Computed values

When rhombohedral Cd3Ag6Sb4Se9S3 (R3, rhombohedral) (temperature: 300) is calculated with HSE, the BTE-predicted c-direction phonon thermal conductivity κph at 300 K in HSE06 is 0.54 W/(m·K).
When norbergite-type Al3BO6 (temperature: 300) is calculated with HSE, the BTE-predicted c-direction phonon thermal conductivity κph at 300 K in HSE06 is 13.90 W/(m·K).
We ran HSE on monoclinic ordered In0.2Al0.8N (P2_1, monoclinic) (temperature: 300, grain: 20) and found that its BTE-predicted c-direction phonon thermal conductivity κph at 300 K in HSE06 is 64.43 W/(m·K).
We ran HSE on orthorhombic ZnGeN2 (Pmc2_1, orthorhombic) (temperature: 300) and found that its BTE-predicted c-direction phonon thermal conductivity κph at 300 K in HSE06 is 76.02 W/(m·K).
When monoclinic TiRa2O4 (P2_1/c, monoclinic) (temperature: 300) is calculated with HSE, the BTE-predicted c-direction phonon thermal conductivity κph at 300 K in HSE06 is 0.75 W/(m·K).
We ran HSE on monoclinic Co2CaO4 (P2_1/m, monoclinic) (temperature: 300) and found that its BTE-predicted c-direction phonon thermal conductivity κph at 300 K in HSE06 is 17.64 W/(m·K).
We ran HSE on tetragonal ordered BeSe0.5S0.5 (P-4m2, tetragonal) (temperature: 300) and found that its BTE-predicted c-direction phonon thermal conductivity κph at 300 K in HSE06 is 67.32 W/(m·K).
When trigonal AlSiAs (P3m1, trigonal) (temperature: 300) is calculated with HSE, the BTE-predicted c-direction phonon thermal conductivity κph at 300 K in HSE06 is 49.73 W/(m·K).
When rhombohedral Tl6MgCs6Ge6 (R-3, rhombohedral) (temperature: 300) is calculated with HSE, the BTE-predicted c-direction phonon thermal conductivity κph at 300 K in HSE06 is 0.21 W/(m·K).
When orthorhombic ordered Ga0.4Al0.6Ge2P (Pmm2, orthorhombic) (temperature: 300) is calculated with HSE, the BTE-predicted c-direction phonon thermal conductivity κph at 300 K in HSE06 is 25.18 W/(m·K) and the HSE06 isotope effect P = κ_pure/κ_nat − 1 on the lattice thermal conductivity at 300 K is 6.4 %.
We ran HSE on chalcopyrite-type CuPN2 (temperature: 300) and found that its BTE-predicted c-direction phonon thermal conductivity κph at 300 K in HSE06 is 21.44 W/(m·K).